At the DFT-r2SCAN level, ordered LaZn2In0.5Al1.5 (space group #115) shows a 400–700 nm absorption cross section per volume of a sphere in water in the small-particle limit of 12 μm²/μm³ and a 700–1350 nm absorption cross section per volume of a sphere in water in the small-particle limit of 5.0 μm²/μm³. At the DFT-r2SCAN level, HgTh3C (space group #221) shows a 400–700 nm absorption cross section per volume of a sphere in water in the small-particle limit of 18 μm²/μm³ and a 700–1350 nm absorption cross section per volume of a sphere in water in the small-particle limit of 4.6 μm²/μm³. According to DFT-r2SCAN, CaScPd (space group P4/nmm) has a 400–700 nm absorption cross section per volume of a sphere in water in the small-particle limit of 30 μm²/μm³ and a 700–1350 nm absorption cross section per volume of a sphere in water in the small-particle limit of 6.1 μm²/μm³. At the DFT-r2SCAN level, Pt2YGeSi (space group #129) shows a 400–700 nm absorption cross section per volume of a sphere in water in the small-particle limit of 19 μm²/μm³ and a 700–1350 nm absorption cross section per volume of a sphere in water in the small-particle limit of 8.1 μm²/μm³. At the DFT-r2SCAN level, Au2AgNb (space group #123) shows a 400–700 nm absorption cross section per volume of a sphere in water in the small-particle limit of 21 μm²/μm³ and a 700–1350 nm absorption cross section per volume of a sphere in water in the small-particle limit of 4.0 μm²/μm³. At the DFT-r2SCAN level, FeMnB2 (space group #31) shows a 400–700 nm absorption cross section per volume of a sphere in water in the small-particle limit of 15 μm²/μm³ and a 700–1350 nm absorption cross section per volume of a sphere in water in the small-particle limit of 4.6 μm²/μm³. According to DFT-r2SCAN, NiYB4 (space group #139) has a 400–700 nm absorption cross section per volume of a sphere in water in the small-particle limit of 18 μm²/μm³ and a 700–1350 nm absorption cross section per volume of a sphere in water in the small-particle limit of 6.2 μm²/μm³. At the DFT-r2SCAN level, Zr4AsN3 (space group #194) shows a 400–700 nm absorption cross section per volume of a sphere in water in the small-particle limit of 28 μm²/μm³ and a 700–1350 nm absorption cross section per volume of a sphere in water in the small-particle limit of 3.2 μm²/μm³. At the DFT-r2SCAN level, Zn2Mg9Sr3 (space group #71) shows a 400–700 nm absorption cross section per volume of a sphere in water in the small-particle limit of 22 μm²/μm³ and a 700–1350 nm absorption cross section per volume of a sphere in water in the small-particle limit of 3.8 μm²/μm³. According to DFT-r2SCAN, AgPd3Y2Si4 (space group #115) has a 400–700 nm absorption cross section per volume of a sphere in water in the small-particle limit of 21 μm²/μm³ and a 700–1350 nm absorption cross section per volume of a sphere in water in the small-particle limit of 7.3 μm²/μm³. According to DFT-r2SCAN, PtFe5 (space group #65) has a 400–700 nm absorption cross section per volume of a sphere in water in the small-particle limit of 16 μm²/μm³ and a 700–1350 nm absorption cross section per volume of a sphere in water in the small-particle limit of 4.9 μm²/μm³. According to DFT-r2SCAN, Ag2PdLa3 (space group #65) has a 400–700 nm absorption cross section per volume of a sphere in water in the small-particle limit of 23 μm²/μm³ and a 700–1350 nm absorption cross section per volume of a sphere in water in the small-particle limit of 8.6 μm²/μm³. At the DFT-r2SCAN level, ZnRh4Ca2Ge3 (space group #115) shows a 400–700 nm absorption cross section per volume of a sphere in water in the small-particle limit of 22 μm²/μm³ and a 700–1350 nm absorption cross section per volume of a sphere in water in the small-particle limit of 5.2 μm²/μm³. At the DFT-r2SCAN level, CdRh3Zr2 (space group #164) shows a 400–700 nm absorption cross section per volume of a sphere in water in the small-particle limit of 12 μm²/μm³ and a 700–1350 nm absorption cross section per volume of a sphere in water in the small-particle limit of 6.4 μm²/μm³. At the DFT-r2SCAN level, Ga2PtNiCo2Mn2 (space group #115) shows a 400–700 nm absorption cross section per volume of a sphere in water in the small-particle limit of 13 μm²/μm³ and a 700–1350 nm absorption cross section per volume of a sphere in water in the small-particle limit of 9.1 μm²/μm³. According to DFT-r2SCAN, WTa6 (space group #12) has a 400–700 nm absorption cross section per volume of a sphere in water in the small-particle limit of 16 μm²/μm³ and a 700–1350 nm absorption cross section per volume of a sphere in water in the small-particle limit of 5.3 μm²/μm³. According to DFT-r2SCAN, GaAu3Ca4 (space group #25) has a 400–700 nm absorption cross section per volume of a sphere in water in the small-particle limit of 36 μm²/μm³ and a 700–1350 nm absorption cross section per volume of a sphere in water in the small-particle limit of 6.2 μm²/μm³. According to DFT-r2SCAN, IrRhTaTi (space group #119) has a 400–700 nm absorption cross section per volume of a sphere in water in the small-particle limit of 9.5 μm²/μm³ and a 700–1350 nm absorption cross section per volume of a sphere in water in the small-particle limit of 6.2 μm²/μm³. According to DFT-r2SCAN, ordered NiRhAs0.5P0.5 (space group #99) has a 400–700 nm absorption cross section per volume of a sphere in water in the small-particle limit of 12 μm²/μm³ and a 700–1350 nm absorption cross section per volume of a sphere in water in the small-particle limit of 3.7 μm²/μm³. According to DFT-r2SCAN, Y2IrB10 (space group Pbam) has a 400–700 nm absorption cross section per volume of a sphere in water in the small-particle limit of 11 μm²/μm³ and a 700–1350 nm absorption cross section per volume of a sphere in water in the small-particle limit of 8.0 μm²/μm³. According to DFT-r2SCAN, Cu2Sr2Si (space group #15) has a 400–700 nm absorption cross section per volume of a sphere in water in the small-particle limit of 26 μm²/μm³ and a 700–1350 nm absorption cross section per volume of a sphere in water in the small-particle limit of 5.6 μm²/μm³. According to DFT-r2SCAN, Al3FeMn2 (space group #123) has a 400–700 nm absorption cross section per volume of a sphere in water in the small-particle limit of 18 μm²/μm³ and a 700–1350 nm absorption cross section per volume of a sphere in water in the small-particle limit of 5.0 μm²/μm³. According to r²SCAN+rVV10, Bi2Au2Ba (space group #139) has a 400–700 nm absorption cross section per volume of a sphere in water in the small-particle limit of 20 μm²/μm³ and a 700–1350 nm absorption cross section per volume of a sphere in water in the small-particle limit of 5.2 μm²/μm³. According to r²SCAN+rVV10, Ta2Ba3S7 (space group #65) has a 400–700 nm absorption cross section per volume of a sphere in water in the small-particle limit of 7.5 μm²/μm³ and a 700–1350 nm absorption cross section per volume of a sphere in water in the small-particle limit of 16 μm²/μm³.